rev-vdW-DF2 gives a (10$\bar{1}$0)-oriented β-niobium hemicarbide surface [P$\bar{3}$1m, no. 162] (6.2 Å thick) (remark: doubtful: it includes the strain energy of another functional's geometry) a surface energy of 3.26 J/m².
r2SCAN predicts that the (001) surface of Ti2Al [Pnma] (12.6 Å film) has a surface energy of 2.03 J/m².
HSE06 predicts that the (100) surface of Mg2Pd [I4/mcm] (12.6 Å film) (remark: doubtful: it includes the strain energy of another functional's geometry) has a surface energy of 1.26 J/m².
r2SCAN predicts that a (001)-oriented monoclinic LaCoC surface [P2$_1$/c, no. 14] (11.1 Å thick) has a surface energy of 1.36 J/m².
HSE06 gives a (110)-oriented monoclinic Ba$_2$Nb$_2$O$_7$ surface [C2/m, no. 12] (12.4 Å thick) a surface energy of 0.41 J/m².
r2SCAN gives a (100)-oriented monoclinic Na$_2$Tl$_3$Br$_5$ surface [C2/m, no. 12] (12.7 Å thick) a surface energy of 0.21 J/m².
vdW-DF2 predicts that a (110)-oriented tetragonal MoPt$_5$Cu$_4$ surface [P4/mmm, no. 123] (3.9 Å thick) (remark: doubtful: it includes the strain energy of another functional's geometry) has a surface energy of 1.29 J/m².
HSEsol+SOC gives a (11$\bar{2}$0)-oriented rhombohedral LaYPS surface [R3m, no. 160] (4.0 Å thick) (remark: doubtful: it includes the strain energy of another functional's geometry) a surface energy of 1.21 J/m².
PBEsol predicts that a (100)-oriented tetragonal SrMnNiGe$_2$ surface [I$\bar{4}$m2, no. 119] (4.1 Å thick) has a surface energy of 1.22 J/m².
PBEsol gives a (100)-oriented tetragonal RhAg$_2$Zn$_5$ surface [I4/mmm, no. 139] (7.8 Å thick) a surface energy of 1.31 J/m².
GAM gives a (100)-oriented orthorhombic Ni$_2$AuZn surface [Pmmn, no. 59] (4.2 Å thick) (remark: doubtful: it includes the strain energy of another functional's geometry) a surface energy of 1.18 J/m².
LDA predicts that a (100)-oriented tetragonal Li$_2$HgSiSe$_4$ surface [I$\bar{4}$2m, no. 121] (14.3 Å thick) (remark: doubtful: it includes the strain energy of another functional's geometry) has a surface energy of 0.62 J/m².
PBEsol gives a (001)-oriented orthorhombic BaSn$_2$O$_3$ surface [Imma, no. 74] (15.4 Å thick) a surface energy of 0.29 J/m².
HSE06 gives a (001)-oriented orthorhombic MnNiGe surface [Pnma, no. 62] (3.5 Å thick) (remark: doubtful: it includes the strain energy of another functional's geometry) a surface energy of 1.23 J/m².
PBEsol predicts that a (110)-oriented cubic thallium monochloride surface [Fm$\bar{3}$m, no. 225] (11.2 Å thick) has a surface energy of 0.19 J/m².
r2SCAN gives a (10$\bar{1}$0)-oriented rhombohedral Y$_4$AuCu$_2$Zn surface [R$\bar{3}$m, no. 166] (4.3 Å thick) a surface energy of 1.23 J/m².
r2SCAN predicts that a (100)-oriented tetragonal EuZn$_2$Sn$_2$ surface [P4/nmm, no. 129] (6.8 Å thick) has a surface energy of 0.67 J/m².
PBEsol gives a (100)-oriented tetragonal Cs$_3$Ag$_2$Cl$_3$Br$_2$ surface [I4/mmm, no. 139] (10.2 Å thick) a surface energy of 0.14 J/m².
MACE-MPA-0 (machine-learned potential) predicts that a (001)-oriented tetragonal YNi$_4$As$_2$ surface [P4$_2$/mnm, no. 136] (9.3 Å thick) has a surface energy of 1.46 J/m².
r2SCAN gives a (110)-oriented tetragonal Pd$_5$Ni surface [P4/mmm, no. 123] (7.7 Å thick) a surface energy of 1.79 J/m².
SevenNet-0 (machine-learned potential) gives a (110)-oriented monoclinic Na$_3$BiO$_4$ surface [P2/c, no. 13] (8.5 Å thick) (remark: doubtful: the cell's symmetry or starting geometry may have kept it from a lower structure) a surface energy of 0.90 J/m².
HISS gives a (11$\bar{2}$0)-oriented rhombohedral AgCuF$_6$ surface [R$\bar{3}$, no. 148] (7.9 Å thick) (remark: doubtful: it includes the strain energy of another functional's geometry) a surface energy of 0.66 J/m².
WC gives a (110)-oriented tetragonal TiAu$_3$Zn$_2$ surface [P4/mmm, no. 123] (10.8 Å thick) (remark: doubtful: it includes the strain energy of another functional's geometry) a surface energy of 1.57 J/m².
EAM (force field) gives a (101)-oriented tetragonal Ag$_3$Cu surface [P4/nmm, no. 129] (8.4 Å thick) a surface energy of 1.06 J/m².